At the DFT-PBEsol level, a tin-for-bismuth substitution (Sn_Bi) (4-fold site) in LaPdBi2 in C2/m, no. 12 (substituted fraction x = 1/16) shows a density of states within about 0.4 eV of the Fermi level of 0.542 states/eV per atom.